Computed values

| Formula | Functional | Remark | ΔE$_{max}$ of the proposed path vs. separately adsorbed reactants [eV] |
|---|---|---|---|
| Al(CH3)2 + RhCl3 → Al(CH3)2Cl + RhCl2 reaction with all species adsorbed on Al/Rh-terminated RhAl(110) | optB88-vdW//rev-vdW-DF2 | the same calculation in rev-vdW-DF2 missed its lab check; close to its periodic image, so may depend on the cell's size; no saddle, as the path falls straight to the products | 0.03 |